DFT results

## Sr3NiInO6 (C2/c)
r²SCAN+U results
valence band effective density of states N_v at 300 K: 2.2e+20 cm⁻³
valence-band separation E_v1 − E_v2 within the VBM spin channel: 0.00 eV
splitting between the highest spin-up and highest spin-down valence states: 0.73 eV

## GdBrF2 (R-3m, No. 166)
r²SCAN+rVV10 results
valence band effective density of states N_v at 300 K: 1.7e+20 cm⁻³
valence-band separation E_v1 − E_v2 within the VBM spin channel: 0.00 eV
splitting between the highest spin-up and highest spin-down valence states: 0.04 eV

## Rb2MoF7 (Pmn2_1, No. 31)
r²SCAN+U results
valence band effective density of states N_v at 300 K: 1e+21 cm⁻³
valence-band separation E_v1 − E_v2 within the VBM spin channel: 0.00 eV
splitting between the highest spin-up and highest spin-down valence states: 2.29 eV

## BaSn2F11 (Cmmm, No. 65)
DFT-r2SCAN results
valence band effective density of states N_v at 300 K: 4.1e+20 cm⁻³
valence-band separation E_v1 − E_v2 within the VBM spin channel: 0.01 eV
splitting between the highest spin-up and highest spin-down valence states: 0.00 eV

## Ra2NiPuO6 (Fm-3m, No. 225)
r²SCAN+U results
valence band effective density of states N_v at 300 K: 7.1e+19 cm⁻³
valence-band separation E_v1 − E_v2 within the VBM spin channel: 0.93 eV
splitting between the highest spin-up and highest spin-down valence states: 1.25 eV

## MnO2 (R-3m, No. 166)
r²SCAN+U+rVV10 results
valence band effective density of states N_v at 300 K: 1.1e+21 cm⁻³
valence-band separation E_v1 − E_v2 within the VBM spin channel: 0.01 eV
splitting between the highest spin-up and highest spin-down valence states: 0.19 eV

## NiNb2O6 (P-1)
r²SCAN+U results
valence band effective density of states N_v at 300 K: 5e+20 cm⁻³
valence-band separation E_v1 − E_v2 within the VBM spin channel: 0.19 eV
splitting between the highest spin-up and highest spin-down valence states: 0.17 eV

## Tl2Ce2NpS6 (C2/m)
r²SCAN+rVV10 results
valence band effective density of states N_v at 300 K: 8.4e+20 cm⁻³
valence-band separation E_v1 − E_v2 within the VBM spin channel: 0.00 eV
splitting between the highest spin-up and highest spin-down valence states: 1.34 eV

## K3LiNiO4 (C2/c)
r²SCAN+U results
valence band effective density of states N_v at 300 K: 9.8e+20 cm⁻³
valence-band separation E_v1 − E_v2 within the VBM spin channel: 0.00 eV
splitting between the highest spin-up and highest spin-down valence states: 0.21 eV

## NaCoRhF6 (P312, No. 149)
r²SCAN+U results
valence band effective density of states N_v at 300 K: 1.4e+21 cm⁻³
valence-band separation E_v1 − E_v2 within the VBM spin channel: 0.00 eV
splitting between the highest spin-up and highest spin-down valence states: 0.03 eV

## C5H10Cl2CuN4 (P-1, No. 2)
r²SCAN+rVV10 results
valence band effective density of states N_v at 300 K: 1.5e+21 cm⁻³
valence-band separation E_v1 − E_v2 within the VBM spin channel: 0.09 eV
splitting between the highest spin-up and highest spin-down valence states: 0.00 eV

## BaV12S16 (Cm, No. 8)
DFT-r2SCAN results
valence band effective density of states N_v at 300 K: 1.9e+20 cm⁻³
valence-band separation E_v1 − E_v2 within the VBM spin channel: 0.06 eV
splitting between the highest spin-up and highest spin-down valence states: 0.03 eV